| Crystal | Symmetry | Method | Remark | Result |
|---|---|---|---|---|
| tetragonal FeMnCo2 | No. 123 | vdW-DF2 | doubtful | mixing enthalpy with respect to Pm-3m CoFe and Pm-3m CoMn -10.67 meV/atom |
| cubic FeMn3Co4 | No. 229 | hybrid DFT (HSE06) | - | mixing enthalpy with respect to Pm-3m CoFe and Pm-3m CoMn -10.31 meV/atom; Voigt-Reuss-Hill Poisson ratio ν_VRH 0.318; longitudinal sound speed in the polycrystalline material 4.476 km/s; shear sound speed (polycrystalline) 2.314 km/s; Debye temperature ΘD from the average sound velocity 327.1 K |